Calculated properties

luzonite Ga3AlAs4 in P-43m, Ta on Al's site, an ordered alloy by DD-RSH-CAM → nearest-neighbour Ta–As distance, charge state +2 2.49 angstrom, off-centre displacement of the Ta atom at charge +2 0.02 angstrom